DFT results

According to PET-OMat-S+D3(BJ) (machine-learned potential), an atomically thin sheet of hafnium nitride iodide (biaxially strained in plane by -1%) has an energy relative to the unstrained cell of 2.968 meV/atom and a mean in-plane stress, positive in tension of -2.505 N/m. According to DFT (LDA), ordered W$_{0.5}$Mo$_{0.5}$S$_{2}$ (space group P-6m2, hexagonal) ((0001) biaxial strain, ε$_{∥}$ = +1.5%, ε$_{⊥}$ = 0) (remark: doubtful: it includes the strain energy of another functional's geometry) has an energy relative to the unstrained cell of 15.12 meV/atom. At the DFT-PBE level, yttrium orthoaluminate (space group R-3c, rhombohedral) (-1.2% [0001] uniaxial strain) shows an energy relative to the unstrained cell of 1.494 meV/atom and a uniaxial stress, positive in tension of -3.861 GPa. At the rev-vdW-DF2 level, MoSSe (space group P63mc) (+2.4% biaxial strain in the (0001) plane) shows an energy relative to the unstrained cell of 15.83 meV/atom and a mean in-plane stress, positive in tension of 5.239 GPa. At the PET-OMAD-S+D3(BJ) (machine-learned potential) level, Ag$_{3}$AuI$_{4}$ (space group P3m1, trigonal) (-1% (0001) biaxial strain) shows an energy relative to the unstrained cell of 1.129 meV/atom and a mean in-plane stress, positive in tension of -0.652 GPa. According to DFT (LDA), an atomically thin sheet of molybdenum ditelluride (biaxially strained in plane by -0.5%) has an energy relative to the unstrained cell of 0.669 meV/atom and a mean in-plane stress, positive in tension of -0.597 N/m. At the MACE-MPA-0 (machine-learned potential) level, ordered In$_{0.25}$Ga$_{0.5}$Al$_{0.25}$Sb (space group R3m, rhombohedral) (-1% [11-20] uniaxial strain) shows an energy relative to the unstrained cell of 0.614 meV/atom and a uniaxial stress, positive in tension of -0.629 GPa. According to GFN1-xTB (tight binding), TiVC$_{2}$ (space group R-3m, rhombohedral) (under +1.12% shear between [1-100] and [0001]) has an energy relative to the unstrained cell of 0.445 meV/atom and a shear stress of 1.414 GPa. At the MACE-MPA-0 (machine-learned potential) level, Au$_{5}$Sn (space group R32, rhombohedral) (+0.8% (10-10) biaxial strain) shows an energy relative to the unstrained cell of 0.390 meV/atom and a mean in-plane stress, positive in tension of 0.451 GPa. At the MEAM (force field) level, hcp Y (space group P63/mmc) (+1.5% uniaxial strain along [11-20], other dimensions held) shows an energy relative to the unstrained cell of 1.738 meV/atom and a uniaxial stress, positive in tension of 1.105 GPa. According to DFT-PBE, TaMnCoAl (space group F-43m, cubic) (+1.5% [110] uniaxial strain) has an energy relative to the unstrained cell of 2.779 meV/atom and a uniaxial stress, positive in tension of 4.598 GPa. According to SevenNet-l3i5+D3(BJ) (machine-learned potential), SrAl$_{6}$HfO$_{12}$ (space group C2, monoclinic) ((001) biaxial strain, ε$_{∥}$ = +1.5%, ε$_{⊥}$ = 0) has an energy relative to the unstrained cell of 2.075 meV/atom and a mean in-plane stress, positive in tension of 1.677 GPa.